First-principles data

MGGAC run on orthorhombic InMgLiO₃ in Imm2, (010)-oriented surface, d_slab = 10.7 Å finished: CBM depth below vacuum = 2.6 eV
rVV10 run on AlSiO3, (10-10) film, about 8 Å thick (on the ordered crystal's own axes), with Se for the outermost O finished: CBM depth below vacuum = 2.7 eV
GGA-PBEsol run on orthorhombic VPbO₃Cl in Pnma, (001)-oriented surface, d_slab = 10.7 Å finished: CBM depth below vacuum = 5.5 eV
HSE run on orthorhombic BiPO₄ in Cmcm, (100)-oriented surface, d_slab = 7.0 Å finished: CBM depth below vacuum = 1.7 eV
GGA-PBEsol run on monoclinic LaCO in C2/m, (010)-oriented surface, d_slab = 5.9 Å finished: CBM depth below vacuum = 1.6 eV
r2SCAN+rVV10 run on orthorhombic Pb₂SBr₂ in Cmcm, atomically thin sheet, number of layers: 2 finished: CBM depth below vacuum = 3.2 eV
GGA-PBEsol run on orthorhombic CeSr₂O₄ in Pbam, (100)-oriented surface, d_slab = 15.2 Å finished: CBM depth below vacuum = 3.0 eV
r2SCAN+D3(BJ) run on scheelite-type VScO₄ in I4₁/a, (001)-oriented surface, d_slab = 5.3 Å finished: CBM depth below vacuum = 4.8 eV
r²SCAN run on YLi₃As₂, thin (101̄0)-oriented layer, ~11 Å thick, indexed on the ordered crystal's axes, outermost Li replaced by Na finished: CBM depth below vacuum = 2.6 eV
GGA-PBEsol run on tetragonal AgScTe₂ in P4̄2₁m, (001)-oriented surface, d_slab = 18.2 Å finished: CBM depth below vacuum = 4.2 eV
r2SCAN+D4 run on P, atomically thin sheet finished: CBM depth below vacuum = 4.1 eV
vdW-DF2 run on CdAg₂P₂S₆, P_Ag× in a sheet, calculated in a cell of 33 atoms (remark: doubtful) finished: CBM depth below vacuum = 4.4 eV